{"formula": "Rb2TiTeO6", "sg": "R3", "xc": "G0W0 with the Bethe-Salpeter equation (from r2SCAN)", "energy of the lowest direct exciton by G0W0 and the Bethe-Salpeter equation [eV]": 3.59}
{"formula": "ZrGe2O6", "sg": "P-31m", "xc": "G0W0 with the Bethe-Salpeter equation (from r2SCAN)", "energy of the lowest direct exciton by G0W0 and the Bethe-Salpeter equation [eV]": 5.36, "calculated binding energy of the exciton that the optical gap counts [eV]": 0.73}
{"formula": "beta-Ga2O3", "xc": "G0W0 with the Bethe-Salpeter equation (from r2SCAN)", "energy of the lowest direct exciton by G0W0 and the Bethe-Salpeter equation [eV]": 4.68, "calculated binding energy of the exciton that the optical gap counts [eV]": 0.24}
{"formula": "Te2SeO7", "sg": "Pmn21", "xc": "G0W0 with the Bethe-Salpeter equation (from r2SCAN)", "energy of the lowest direct exciton by G0W0 and the Bethe-Salpeter equation [eV]": 4.64, "calculated binding energy of the exciton that the optical gap counts [eV]": 0.66}
{"formula": "spinel ZnGa2O4", "sg": "Fd-3m", "xc": "G0W0 with the Bethe-Salpeter equation (from r2SCAN)", "energy of the lowest direct exciton by G0W0 and the Bethe-Salpeter equation [eV]": 5.00, "calculated binding energy of the exciton that the optical gap counts [eV]": 0.23}
{"formula": "monoclinic AlNbO4", "xc": "G0W0 with the Bethe-Salpeter equation (from r2SCAN)", "energy of the lowest direct exciton by G0W0 and the Bethe-Salpeter equation [eV]": 5.02, "calculated binding energy of the exciton that the optical gap counts [eV]": 1.26}
{"formula": "Na2Se2O7", "sg": "P-1", "xc": "G0W0 with the Bethe-Salpeter equation (from r2SCAN)", "energy of the lowest direct exciton by G0W0 and the Bethe-Salpeter equation [eV]": 5.00, "calculated binding energy of the exciton that the optical gap counts [eV]": 1.93}
{"formula": "Zn3MoN4", "sg": "Pmn21", "xc": "G0W0 with the Bethe-Salpeter equation (from r2SCAN)", "energy of the lowest direct exciton by G0W0 and the Bethe-Salpeter equation [eV]": 3.28, "calculated binding energy of the exciton that the optical gap counts [eV]": 0.29}